Computed values

## Si(OEt)4 adsorbed on α-cristobalite SiO2(101) with 4.9 F per nm², coverage 0.61 per nm², intact
HSE06-D3//r2SCAN+rVV10 results
remark: not checked against measurements
electronic adsorption energy ΔE$_{ads}$, exothermic negative: -0.71 eV

## RuF5 on CH3/Ru(0001) at a precoverage of 5.9 CH3/nm², simulation cell of 1.02 nm² in the surface plane
optB88-vdW//rev-vdW-DF2 results
remark: the same calculation in rev-vdW-DF2 missed its lab check on clean surfaces
adsorbate binding energy (negative = attractive): -4.65 eV
coverage-induced change in adsorption energy from the clean surface (positive if weaker): -0.14 eV

## InMe3 adsorbed on fluorinated bixbyite Y2O3(111), with 9.3 F per nm², coverage 0.52 per nm², intact
rev-vdW-DF2//r2SCAN+rVV10 results
remark: not checked against measurements; one of several forms of this termination
electronic adsorption energy ΔE$_{ads}$, exothermic negative: -1.06 eV

## atomic chlorine adsorbed on iridium (111) with AlCl preadsorbed at 4.8 per nm², slab cell with a surface area of 1.03 nm²
rev-vdW-DF2 results
remark: this method missed its lab check on clean surfaces
adsorbate binding energy (negative = attractive): -3.03 eV
coverage-induced change in adsorption energy from the clean surface (positive if weaker): 0.19 eV

## Al(CH3)3 adsorbed on Mo(321) precovered with 5.4 Al per nm², 1.11 nm² cell
r2SCAN+rVV10//rev-vdW-DF2 results
remark: the same calculation in rev-vdW-DF2 missed its lab check on clean surfaces; an adsorbed state may be short-lived; it may split as it lands
adsorbate binding energy (negative = attractive): -1.85 eV
coverage-induced change in adsorption energy from the clean surface (positive if weaker): 0.99 eV

## Hf(OiPr)4 adsorbed on Si0.5Ge0.5(100)-(2×1), with one H on each dimer atom, molecularly adsorbed at 0.41 per nm²
rev-vdW-DF2//r2SCAN+rVV10 results
remark: not checked against measurements; one random arrangement of the alloy; counts from the monomer, though the vapour can be largely dimers; at best metastable, as a reacted form is lower in r2SCAN+rVV10
electronic adsorption energy ΔE$_{ads}$, exothermic negative: -0.73 eV

## SiMe2(NMe2)2 adsorbed on bare InP(110), molecularly adsorbed at 0.68 per nm²
rev-vdW-DF2//r2SCAN+rVV10 results
remark: the same calculation in r2SCAN+rVV10 missed its lab check
electronic adsorption energy ΔE$_{ads}$, exothermic negative: -1.01 eV

## GeH$_4$ adsorption on NH$_2$- and H-covered Si(100)-2×1, one NH$_2$ and one H per dimer, all NH$_2$ on the same side of the row, molecularly adsorbed at 0.85 per nm²
ωB97M-V//r2SCAN+rVV10 results
remark: not checked against measurements
electronic adsorption energy ΔE$_{ads}$, exothermic negative: -0.24 eV

## cyclo[C(CHCH3)CHCHCHCH] adsorbed on Ni-terminated δ-Ni2Si(100) (axes b < a < c) precovered with 15.3 Si per nm², slab cell with a surface area of 1.05 nm²
r2SCAN+rVV10//rev-vdW-DF2 results
remark: the same calculation in rev-vdW-DF2 missed its lab check on clean surfaces
adsorbate binding energy (negative = attractive): -2.03 eV
coverage-induced change in adsorption energy from the clean surface (positive if weaker): 0.96 eV

## Ni(dmap)2 adsorbed on Ni/Si-terminated NiSi(111) precovered with 2.6 N(CH3)2 per nm², 1.54 nm² cell, dmap: 1-dimethylamino-2-propoxide
RPBE//rev-vdW-DF2 results
remark: the same calculation in rev-vdW-DF2 missed its lab check on clean surfaces; the layer rearranges into a higher form than its reference, and a lower one may exist
adsorbate binding energy (negative = attractive): 0.47 eV

## atomic Cl adsorbed on Si-terminated NiSi2(111) precovered with 5.2 CH3 per nm², 1.15 nm² cell
optB88-vdW//rev-vdW-DF2 results
remark: the same calculation in rev-vdW-DF2 missed its lab check on clean surfaces
adsorbate binding energy (negative = attractive): -3.59 eV
coverage-induced change in adsorption energy from the clean surface (positive if weaker): -0.03 eV

## Me2NH/GaP(110) (clean surface), molecularly adsorbed at 0.80 per nm²
r2SCAN+rVV10 results
remark: this method missed its lab check
electronic adsorption energy ΔE$_{ads}$, exothermic negative: -1.62 eV

## ZrCl$_4$ adsorbate on a clean GaSb(110) substrate, molecularly adsorbed at 0.63 per nm²
RPBE-D3//r2SCAN+rVV10 results
remark: the same calculation in r2SCAN+rVV10 missed its lab check
electronic adsorption energy ΔE$_{ads}$, exothermic negative: -0.89 eV

## TaCl$_5$ on the bare Ta-terminated θ-TaN(0001) surface, molecularly adsorbed at 1.12 per nm²
r2SCAN+rVV10 results
remark: this method missed its lab check; partly dissociated, with a bond stretched by over 18%; the surface is metastable, as it has a lower form; at best metastable, as a reacted form is lower in r2SCAN+rVV10
electronic adsorption energy ΔE$_{ads}$, exothermic negative: -5.27 eV

## Al(N(CH$_3$)$_2$)2Cl on Al-terminated NiAl(100)
optB88-vdW//rev-vdW-DF2 results
remark: the same calculation in rev-vdW-DF2 missed its lab check
adsorbate binding energy (negative = attractive): -3.68 eV
formation energy relative to Al(s), CH$_4$(g), NH$_3$(g), HCl(g) and H$_2$(g): -1.81 eV

## ZrCl$_4$ adsorbed on AlN(10$\bar{1}$0) whose surface Al and N atoms each bind a single F and a single H, respectively, molecularly adsorbed at 1.08 per nm²
ωB97M-V//r2SCAN+rVV10 results
remark: not checked against measurements
electronic adsorption energy ΔE$_{ads}$, exothermic negative: -1.49 eV